Ga9Mg2Zn (P4/mmm, No. 123), Cd-for-Ga substitution (site 3 of 4), 1 out of 18 by HSE06 hybrid DFT (remark: doubtful: it includes the strain energy of another functional's geometry) => substitutional energy 0.2 eV